First-principles data

* HfTi4Nb2N7 (R3m): MACE-MPA-0 (machine-learned potential) volume 10 Å³/atom